Simulation summary

With ωB97X-D3(BJ), we obtain for gaseous CH3Br⁺ (doublet, cation of: bromomethane) a widest H–C–H angle of 116 deg.